{"compound": "Ga₄BAs₃Sb₂", "space_group": "R3m", "system": "neutral Hᵢ, 40-atom supercell, referenced to the pure elements", "method": "r²SCAN", "energy of formation [eV]": 0.7}
{"compound": "AuSbOS", "space_group": "P2₁", "system": "neutral V_S (3-fold site), 32-atom supercell, referenced to the pure elements", "method": "r²SCAN", "energy of formation [eV]": 1.0}